Simulation summary

molybdenum (space group #229), Cl at an interstitial site, P_Cl<sub>2</sub> = 1 bar, solid solution only, compounds not considered
functional: PBEsol on rescaled r²SCAN geometries
remark: not checked against measurements
log10 of the equilibrium concentration of dissolved Cl in atoms per host atom at 100 °C: -83.0
log10 of the equilibrium concentration of dissolved Cl in atoms per host atom at 400 °C: -47.9
log10 of the equilibrium concentration of dissolved Cl in atoms per host atom at 800 °C: -31.5

amorphous SiO2 with 4.1 Si-CH3 per nm², F atom (bonded to Si of the surface) of reacted hexafluorobutadiene (split into C5H3F5 (with CH3 from the slab, with no bond to the surface) and F (on Si)), coverage 0.69 per nm²
functional: r²SCAN ΔSCF on r²SCAN+rVV10 geometries
remark: its lab check passed, but had no case like this; one small patch, and a learned potential made the glass; other products may be lower
F 1s core ionization energy (relative to the vacuum level of the surface with no adsorbate, calibrated using one experimental peak): 692.35 eV

H⁺ dissociation from aqueous [Co(C<sub>6</sub>H<sub>5</sub>O<sub>7</sub>)(H<sub>2</sub>O)<sub>3</sub>]⁻ to form [Co(C<sub>6</sub>H<sub>5</sub>O<sub>7</sub>)(OH)(H<sub>2</sub>O)<sub>2</sub>]²⁻, ligand, in any protonation state: citrate
functional: PBE0-D3(BJ)/SMD//B3LYP-D4 with no outer waters and a literature proton hydration energy
remark: the same calculation in ωB97M-V/SMD missed its lab check; the method's mean absolute error on like measurements is 4.1 log units
pKa value at 25 °C: 15.6

ordered Hf<sub>0.5</sub>Zr<sub>0.5</sub>O<sub>2</sub> (space group #4), Cu-for-Zr substitution, atomically ordered alloy
functional: r²SCAN with HSE06 band edges
remark: a further charge may be stable; this method missed its lab check
q<sub>min</sub> (lowest stable charge state): -3 e

magnesia (space group #225), H at an interstitial site adjacent to H at an interstitial site, charge +1, spin 1/2, about D2h symmetry, nucleus: O with 6 Mg at 2.09 to 2.11 Å, 2.75 Å from the atom with the most spin, mean of 2 alike
functional: r²SCAN on HSE06 geometries
remark: this charge is never the stable one; in a test radical the isotropic part was over 25% off the all-electron value
¹⁷O hyperfine coupling (A<sub>xx</sub> + A<sub>yy</sub> + A<sub>zz</sub>)/3: -9.25 MHz
anisotropic ¹⁷O hyperfine coupling constant b (A∥ = a + 2b): -1.77 MHz

the reaction W((CH3)3CN)(N(CH3)2)2* → W((CH3)3CN)(N(CH3)2)* + N(CH3)2* on W(110)
functional: r²SCAN+rVV10//rev-vdW-DF2
remark: this method puts whole depositions too far uphill
ΔE<sub>rxn</sub> (species adsorbed separately): -0.49 eV

polar orthorhombic (Pca21) HfO<sub>2</sub> with Ba on 9.38% of the cation sites and compensating vacancies on 4.69% of the O sites, no applied stress, one quasirandom Hf<sub>29</sub>Ba<sub>3</sub>O<sub>61</sub> supercell, single-domain homogeneous reversal, Pbcm-mediated, O crossing from one side of the cation planes to the other
functional: DFT (PBEsol)
remark: not checked against measurements; a more distorted form of the stress-free polar phase is lower; includes an atom's hop to another site
transition-state energy for polarization switching, relative to the initial polar state: 102.2 meV per formula unit
relative energy of the reversed state (initial state = 0, dopants not redistributed): -59.2 meV per formula unit
spontaneous polarization P<sub>s</sub> (half the switched charge along c): 65.3 μC/cm2

low-density amorphous InGaZnO<sub>4</sub> (5.53 g/cm³), O atom (bonded to 2 In and 3 Zn; 3.39 Å from the defect) at an O vacancy holding one H (charge +1; as H on metal; the missing O was bonded to 1 In, 1 Ga and 1 Zn; nearest metals Ga at 1.7 Å, Zn at 2.0 Å, In at 2.3 Å, Ga at 2.8 Å and Ga at 3.3 Å)
functional: r2SCAN meta-GGA
remark: not checked against measurements; a learned potential made the glass; includes a lasting rearrangement of the glass; without the cell's charged background, about 0.2 eV higher per unit of positive charge; with the core hole its sign may differ
O 1s BE shift (initial state only) vs. mean O BE of the defect-free film: 0.29 eV
initial-state O 1s core-level shift (CLS) from the same atom's binding energy in the pristine structure: 0.08 eV

a-InGaZnO (In:Ga:Zn = 1:1:2), O atom (neighbours Ga at 1.91 Å (which has 4 O), Zn at 2.00 Å (4 O), Zn at 2.03 Å (4 O), In at 2.27 Å (4 O); 2.77 Å from the defect) at an O vacancy (charge +1; the missing O was bonded to 1 In and 2 Zn; nearest metals Zn at 2.0 Å, Zn at 2.3 Å, In at 2.3 Å, Ga at 3.3 Å and Ga at 3.5 Å)
functional: LAK on r²SCAN geometries
remark: not checked against measurements; a learned potential made the glass; it may ionize in a larger cell; this form is never the stable one in HSE06
isotropic ¹⁷O hyperfine constant a<sub>iso</sub>: -108 MHz
smallest-magnitude principal component of the oxygen-17 hyperfine interaction: -101 MHz
principal value of A(¹⁷O) with the second-largest magnitude: -102 MHz
principal value of A(¹⁷O) with the largest magnitude: -120 MHz

monoclinic zirconium dioxide (space group #14), F-for-O substitution, three-coordinate oxygen site, defect charge +1
functional: r2SCAN meta-GGA
on-site spring constant k<sub>min</sub> of fluorine in the most compliant direction: 2.7 eV/Å²
on-site force constant of F along the intermediate principal axis: 8.2 eV/Å²
on-site IFC of F (stiffest axis): 14.9 eV/Å²

a-InGaZnO (In:Ga:Zn = 4:2:3), O atom (bonded to 2 In, 1 Ga and 1 Zn at 1.90 to 2.37 Å), pristine structure from quench run 3
functional: HSE06 on r²SCAN geometries
remark: such values missed their lab check; a learned potential made the glass
nuclear quadrupole coupling constant C_Q of ¹⁷O: 2.30 MHz

a-InGaZnO (In:Ga:Zn = 5:1:6), H atom (neighbours In at 1.80 Å (which has 4 O), In at 2.22 Å (5 O); nearest O at 2.63 and 2.67 Å) at an O vacancy holding one H (charge 0; as H on metal; the missing O was bonded to 3 In and 1 Ga; nearest metals In at 2.2 Å, Ga at 2.5 Å, In at 2.7 Å, In at 2.9 Å and Zn at 3.4 Å)
functional: r2SCAN meta-GGA
remark: not checked against measurements; a learned potential made the glass; it may ionize in a larger cell; this form is never the stable one in HSE06
isotropic ¹H HFCC: 11 MHz
principal ¹H hyperfine coupling constant of least magnitude: 10.4 MHz
principal value of A(¹H) with the second-largest magnitude: 10.5 MHz
largest-magnitude principal value of the ¹H hyperfine tensor: 12.0 MHz

gas-phase reaction InCl2(NHiPr) → InCl2 + NHiPr
functional: ωB97M-V//PBE0-D3(BJ) in PySCF
remark: not checked against measurements
enthalpy of bond dissociation at 298 K: 263.7 kJ mol⁻¹

regular Si-Si bond with added H and OH near the interface of nitrided SiO2 on Si(001), z = 1.2 Å into Si, with z = 0 at interface 1
functional: HSE06 hybrid DFT
remark: one site in one model; its rebonding leaves an atom further out short of a bond; the defect moves or rebonds away from this site; this method missed its lab check
one third of the trace of the 29Si hyperfine tensor A, atom with the most spin, charge state -1: -121.3 MHz

gaseous GaH(OtBu), name: (tert-butoxo)hydridogallium
functional: ωB97M-V without VV10//ωB97X-D3(BJ)
remark: not checked against measurements
orientationally averaged static electronic polarizability: 13.5 Å^3

polar orthorhombic (Pca21) ZrO2 with La on 6.25% of the cation sites and compensating vacancies on 1.56% of the O sites, (111) film at -1% biaxial strain, one quasi-random Zr30La2O63 cell
functional: r2SCAN meta-GGA
remark: not checked against measurements
cell parameter a: 5.291 Å
unit-cell parameter b: 5.082 Å
lattice constant c: 5.136 Å

gas-phase reaction Hf(nPr)(OMe)3 → Hf(OMe)3 + nPr
functional: a collision-limit estimate on PBE0-D3(BJ)
remark: not checked against measurements
upper limit of log10 k∞ (k∞ in s⁻¹) at 200 °C: -10.5
upper limit of log10 k∞ (k∞ in s⁻¹) at 300 °C: -4.9
upper limit of log10 k∞ (k∞ in s⁻¹) at 400 °C: -0.9

amorphous Al<sub>2</sub>O<sub>3</sub> surface bearing 7.2 OH groups per nm², tricarbonyl(cycloheptatriene)molybdenum adsorbed on a full inhibitor layer of ethanol (bound by EtOH + OH* → C2H5O* + H2O; 5.4 per nm²), simulation cell cross-section 1.11 nm²
functional: rev-vdW-DF2//r²SCAN+rVV10
remark: not checked against measurements; one patch of a glass that a learned potential made; the slab has a lower form
E<sub>ads</sub> of the molecule (negative = bound): -0.56 eV

diamond(111), with one H on each top C atom, band of the antisymmetric C-H stretch of CH3 bonded to Si (6 modes per cell) at the reacting site after the step C-H* + SiMe3(NMe2) → C-SiMe3* + HNMe2, 0.9 nm² cell
functional: rev-vdW-DF2
remark: not checked against measurements; the product may have lower forms
integrated IR absorption intensity per cell, polarised along the surface normal: 30 km/mol

an extra O atom in amorphous Ti42Si8N50, in one cell, at the most stable site, with nearby atoms Si 1.61, Ti 1.87, N 2.56 Å away, without zero-point energy
functional: PBEsol on rescaled r²SCAN geometries
remark: not checked against measurements; a learned potential made the glass
ΔE<sub>sol</sub> per atom from triplet O<sub>2</sub>(g) at the lowest-energy site: -4.55 eV

Lu-doped wurtzite Al<sub>0.67</sub>Sc<sub>0.33</sub>N with Lu on 4.17% of cation sites, zero external stress, random alloy modelled by one Al<sub>30</sub>Sc<sub>16</sub>Lu<sub>2</sub>N<sub>48</sub> SQS, no domain walls
functional: DFT-LDA
remark: the same calculation in r2SCAN+rVV10 missed its lab check
piezoelectric coefficient d<sub>33</sub>: 41.7 pm/V
piezoelectric coefficient d<sub>31</sub>: -14.6 pm/V
piezoelectric coefficient d<sub>15</sub>: -2.3 pm/V
d<sub>33,f</sub> with in-plane substrate clamping, along c: 17.53 pm/V

gaseous LiF⁻, doublet, anion of: lithium fluoride
functional: ωB97X-D3(BJ)
net atomic charge of lithium in the Hirshfeld scheme: -0.36 e
net atomic charge of fluorine in the Hirshfeld scheme: -0.64 e
unpaired spin population on lithium from Hirshfeld analysis: 0.99
unpaired spin population on fluorine from Hirshfeld analysis: 0.01

a-InGaZnO (In:Ga:Zn = 4:1:1), In atom (bonded to 6 O and 1 H; to 7 O without the defect; 2.45 Å from the defect) at interstitial H (charge -1; as H on metal; nearest metals In at 1.9 Å, In at 2.2 Å, In at 2.5 Å, In at 2.6 Å and Zn at 3.2 Å)
functional: r2SCAN meta-GGA
remark: such values missed their lab check, which had only other elements; a learned potential made the glass; usually not the lowest form at this charge; includes a lasting rearrangement of the glass
¹¹⁵In quadrupolar coupling constant C_Q: -139 MHz
quadrupolar asymmetry: 0.76

amorphous-phase TiO<sub>2</sub>, reaction Ti-O + NH3 → Ti-NH2 + H-O of one molecule with one Ti-O bond, bond selected as typical, Ti–O distance 2.02 Å, first shell of 6 O for the attacked Ti and 3 Ti for the leaving O, Ti–O–Ti angles involving the bond 109°, 129°
functional: r²SCAN+rVV10
remark: this method missed its lab check on reaction energies; a learned potential made the glass; other bonds change too; the search is unsure in glasses with a metal; the attacked bond doesn't fully break
Δ<sub>r</sub>E relative to the infinitely separated molecule and glass, negative if exoergic: 1.41 eV